Crystal; System; Method; Remark; Core-level Ru 3d5/2 binding-energy shift (relative to the substrate's own line) [eV]; Initial-state part of the Ru 3d5/2 shift (relative to the substrate's own line) [eV]; Final-state (screening) part of the Ru 3d5/2 shift (relative to the substrate's own line) [eV]
RuAl(110) (clean surface); "surface Ru atom (bonded to 6 Al and 4 Ru, and to 2 I and Ti of the adsorbate; 0.4 Å above the adsorbate-free surface's top heavy atom) beside intact adsorbed TiI4, adsorbed at an areal density of 1.00/nm²"; r2SCAN ΔSCF on r2SCAN+rVV10 geometries; "its lab check passed, but had no case like this; partly dissociated, with a bond stretched by over 18%; at best metastable, as a reacted form is lower"; 0.39; 0.54; -0.15